otherwise H-terminated Si(001)-(2×1) with nonrebonded SB steps, reaction AsH2C(CH3)3(g) → AsHC(CH3)3* + H* (dissociative adsorption) at two neighbouring atoms of a step's edge (bare Si and bare Si), lateral cell area of 4.73 nm² | RPBE//r2SCAN+rVV10 (remark: not checked against measurements) | adsorption energy before reaction, E(adsorbed) − E(separated): -0.12 eV | overall reaction energy, from the separated reactants to the product: -1.44 eV
clean GaAs(111)A-2×2, reaction SiH4(g) → SiH3* + H* (dissociative adsorption; SiH3 goes to the As atom and H to the Ga atom) at two bonded surface atoms (bare Ga and bare As), 1.66 nm² cell | ωB97M-V//r2SCAN+rVV10 (remark: not checked against measurements) | adsorption energy before reaction, E(adsorbed) − E(separated): -0.27 eV | overall reaction energy, from the separated reactants to the product: 0.02 eV
low-cristobalite SiO₂(101) with 4.9 single silanol groups per square nanometre, reaction O-WCl4* + SiH4 → O-WHCl3* + SiH3Cl (ligand swap with a co-reactant; following O-H* + WCl5 → O-WCl4* + HCl; the grafted W is bonded to one O and one OH of the surface), lateral cell area of 1.63 nm² | HSE06-D3(BJ)//r2SCAN+rVV10 (remark: not checked against measurements) | adsorption energy before reaction, E(adsorbed) − E(separated): -0.37 eV | net reaction energy including product desorption, from separated reactants to separated products: 0.08 eV | energy change from the separated reactants to the separated products, at the energetically preferred site found: 0.15 eV | ΔE_rxn from the separated reactants to the adsorbed products, prior to desorption: -0.33 eV | E_des of the gaseous product: 0.41 eV
Cl-passivated Si(001)-(2×1), reaction SiH4(g) + Cl* → SiH3* + HCl(g) (exchange with a surface group; the two bonds swap partners) at a surface Ge atom next to Si, lateral cell area of 2.36 nm² | RPBE//r2SCAN+rVV10 (remark: not checked against measurements) | adsorption energy before reaction, E(adsorbed) − E(separated): 0.08 eV
otherwise H-covered 4H-SiC(000-1) with bilayer steps, reaction SiCl4(g) → SiCl3* + Cl* (dissociative adsorption; SiCl3 goes to the C atom and Cl to the Si atom) at an atom of a step's edge and the lower terrace's nearest (bare Si and bare C), 2.62 nm² cell | RPBE//r2SCAN+rVV10 (remark: not checked against measurements) | adsorption energy before reaction, E(adsorbed) − E(separated): 0.23 eV | overall reaction energy, from the separated reactants to the product: 0.47 eV
β-phase Si₃N₄(0001) with surface group densities of 6.0 nm⁻² (NH₂) and 6.0 nm⁻² (NH), reaction Hf-N-H* + WF6 → Hf-N-WF5* + HF (next cycle's ligand exchange; following N-H* + HfCl4 → N-HfCl3* + HCl and then N-HfCl3* + NH3 → N-HfCl2(NH2)* + HCl and then N-HfCl2(NH2)* + NH3 → N-HfCl(NH2)2* + HCl and then N-HfCl(NH2)2* + NH3 → N-Hf(NH2)3* + HCl; the grafted Hf is bonded to one N and two NH2 of the surface), lateral cell area of 1.50 nm² | HSE06-D3(BJ)//r2SCAN+rVV10 (remark: not checked against measurements) | adsorption energy before reaction, E(adsorbed) − E(separated): -1.73 eV
clean Si(001)-2x1, one subsurface Ga just under the site, reaction SiH4(g) → SiH3* + H* (dissociative adsorption) at the two atoms of one dimer (bare Si and bare Si), lateral cell area of 2.36 nm² | rev-vdW-DF2//r2SCAN+rVV10 (remark: not checked against measurements) | adsorption energy before reaction, E(adsorbed) − E(separated): -0.35 eV | overall reaction energy, from the separated reactants to the product: -1.99 eV
monoclinic ZrO₂(001) ALD starting surface with 7.5 bridging hydroxyls (OH) per nm², reaction O-H* + HfCl4 → O-HfCl3* + HCl (first ligand exchange), lateral cell area of 1.07 nm² | RPBE//r2SCAN+rVV10 (remark: not checked against measurements) | adsorption energy before reaction, E(adsorbed) − E(separated): -0.59 eV | net reaction energy including product desorption, from separated reactants to separated products: 0.11 eV | energy change from the separated reactants to the separated products, at the energetically preferred site found: -0.58 eV | ΔE_rxn from the separated reactants to the adsorbed products, prior to desorption: 0.27 eV | E_des of the gaseous product: -0.16 eV
H/Ge(111), reaction SiH3(g) + H* → SiH4(g) (abstraction by a radical) at a surface Ge atom, lateral cell area of 1.25 nm² | rev-vdW-DF2//r2SCAN+rVV10 (remark: not checked against measurements; other bonds change too) | adsorption energy before reaction, E(adsorbed) − E(separated): -0.58 eV
bare amorphous InGaZnO4, etch step HF(g) → F (on 1 In and 1 Zn) + H (on 1 O) (HF splitting its H-F bond, starting over In and O), 1.16 nm² cell | ωB97M-V//r2SCAN+rVV10 (remark: not checked against measurements; one patch of a glass that a learned potential made) | E_ads of the reactant prior to reaction (more negative = stronger binding): -0.79 eV | reaction energy ΔE_r from the isolated reactants to the product: -1.70 eV
Mo(110), with half a layer of O in threefold hollows (2×1), etch step HF(g) → F (on 2 Mo) + H (on 1 O) (HF splitting its H-F bond, starting over Mo and O), A = 1.12 nm² per surface cell | rev-vdW-DF2//r2SCAN+rVV10 (remark: not checked against measurements) | E_ads of the reactant prior to reaction (more negative = stronger binding): -0.39 eV | reaction energy ΔE_r from the isolated reactants to the product: -0.83 eV
hydroxyl-terminated β-Ga₂O₃(010), 5.8 terminal OH and 5.8 bridging OH per nm², reaction O-H* + SiMe3(NMe2) → O-SiMe3* + HNMe2 (first ligand exchange), lateral cell area of 1.37 nm² | r2SCAN+rVV10 (remark: not checked against measurements) | adsorption energy before reaction, E(adsorbed) − E(separated): -0.95 eV | net reaction energy including product desorption, from separated reactants to separated products: -0.98 eV